First-principles data

According to PBEsol, the band of the bend of OH bonded to Hf and Si (one mode per cell) at the reacting site after the step O-HfCl3* + H2S → O-HfCl2(SH)* + HCl (earlier: HfCl4 binds at O-H and loses Cl as HCl) on α-cristobalite SiO2(101) with 4.9 single silanols per nm² (1.6 nm² cell) (remark: such values missed their lab check in r2SCAN+rVV10; the product may have lower forms) has a harmonic frequency of 1098 1/cm. At the r2SCAN+rVV10 level, a gain peak (mostly the bend of NH bonded to two Si) in the infrared difference spectrum (after less before, reacting groups only, field normal to the surface, 20 cm-1 line width) of the step N-H* + SiMe3(NMe2) → N-SiMe3* + HNMe2 on Si(100)-(2×1), with one NH2 and one H on each dimer, and every NH2 on the same side of the row (1.2 nm² cell) (remark: the product may have lower forms) shows a harmonic frequency of 1244 1/cm.